## α-cristobalite SiO2(101) with 4.9 single silanols per nm², band of the Si-O stretch of OH bonded to Si (mixed with the motion of the slab's own bonds; 3 modes per cell) at the reacting site after the step O-HfCl3* + HCOOH → O-HfCl2(O2CH)* + HCl (earlier: HfCl4 binds at O-H and loses Cl as HCl), 1.6 nm² cell
PBEsol results
remark: not checked against measurements; another conformer than in r2SCAN+rVV10; the product may have lower forms; rough, from few k-points
infrared band strength per cell, summed over the two in-plane axes: 260 km/mol

## hydroxylated (0001) surface of α-Al<sub>2</sub>O<sub>3</sub> at a bridging OH coverage of 15.3 nm⁻², band of the Al-O stretch of O bonded to two Al and Hf (mixed with the Hf-O stretch of O bonded to two Al and Hf; one mode per cell) at the reacting site before the step O-H* + O-Hf(OH)3* → (O)2Hf(OH)2* + H2O (earlier: HfCl4 binds at O-H and loses Cl as HCl, then H2O replaces the grafted group's Cl with OH, releasing HCl (three times)), A<sub>cell</sub> = 1.4 nm²
rev-vdW-DF2 results
remark: not checked against measurements
IR band intensity per simulation cell (electric field along the surface normal): 71 km/mol

## a-Si<sub>3</sub>N<sub>4</sub> with NH<sub>2</sub> and NH surface densities of 4.3 and 4.3 nm⁻², band of the Si-N stretch of NH2 bonded to Si (mixed with the motion of the slab's own bonds; 6 modes per cell), A<sub>cell</sub> = 1.2 nm²
rev-vdW-DF2 results
remark: not checked against measurements; one small patch, and a learned potential made the glass
IR band intensity per simulation cell (electric field along the surface normal): 130 km/mol

## H-passivated Si(100)-2×1 surface made up of H–Si–Si–H dimers, band of the skeletal bend at CH bonded to two C and Hf (mixed with the bend of CH bonded to two C and Hf; the highest in wavenumber of 3 such; 2 modes per cell) at the reacting site after the step Si-H* + Hf(MeCp)2Me(OMe) → Si-Hf(MeCp)2(OMe)* + CH4, A<sub>cell</sub> = 1.2 nm²
rev-vdW-DF2 results
remark: not checked against measurements; the product may have lower forms
IR band intensity per simulation cell (electric field along the surface normal): 6.5 km/mol

## clean Ru(0001) surface, band of the bend of SiH bonded to three Ru (2 modes per cell) at the reacting site before the step SiH2* → SiH* + H* (earlier: SiH4 dissociates at its bond to H, then the fragment gives H to the face), A<sub>cell</sub> = 1.0 nm²
r²SCAN+rVV10 results
remark: not checked against measurements; one H had left the Si atom beforehand, which the equation doesn't show
IR band intensity per simulation cell (electric field along the surface normal): 0.0 km/mol

## hydroxylated monoclinic HfO2(-111), with 2.3 terminal OH and 2.3 bridging OH per nm², band of the O-H stretch of hydrogen-bonded OH bonded to two Hf (the lower in wavenumber of 2 such; one mode per cell) at the reacting site before the step O-H* + O-MoO2Cl* → (O)2MoO2* + HCl (earlier: MoO2Cl2 binds at O-H and loses Cl as HCl), 1.3 nm² cell
r²SCAN+rVV10 results
remark: not checked against measurements; other bonds also changed, which the equation doesn't show
IR band intensity per simulation cell (electric field along the surface normal): 22 km/mol

## amorphous InGaZnO<sub>4</sub> with 6.9 OH/nm², band of the bend of OH bonded to Ga (mixed with the bend of OH bonded to Ga and Hf; the lower in wavenumber of 2 such; one mode per cell) at the reacting site after the step O-HfCl3* + H2O → O-HfCl2(OH)* + HCl (earlier: HfCl4 binds at O-H and loses Cl as HCl), A<sub>cell</sub> = 1.2 nm²
r²SCAN+rVV10 results
remark: not checked against measurements; one small patch, and a learned potential made the glass; other bonds also changed, which the equation doesn't show; the product may have lower forms
IR band intensity per simulation cell (electric field along the surface normal): 0.3 km/mol

## clean Ir(111) surface, band of the bend of CH bonded to two C, Ir and Pt (mixed with the C-C stretch of CH bonded to two C and Pt; C-C stretch of CH2 bonded to C and Ir; the 3rd highest in wavenumber of 5 such; one mode per cell) at the reacting site after the step Pt(MeCp)Me3 → C9H15Pt* + H* (Pt(MeCp)Me3 dissociates at a C-H bond of the ring's methyl), A<sub>cell</sub> = 1.0 nm²
r²SCAN+rVV10 results
remark: not checked against measurements; the product may have lower forms
IR band intensity per simulation cell (electric field along the surface normal): 0.4 km/mol

## La<sub>2</sub>O<sub>3</sub>(0001) (hexagonal, hydroxylated, 10.0 OH/nm²), band of the bend of OH bonded to two La (the highest in wavenumber of 3 such; one mode per cell) at the reacting site before the step O-H* + MoO2Cl2 → O-MoO2Cl* + HCl, A<sub>cell</sub> = 1.2 nm²
PBEsol results
remark: not checked against measurements; one of several forms of this termination; rough, from few k-points
infrared band strength per cell, summed over the two in-plane axes: 250 km/mol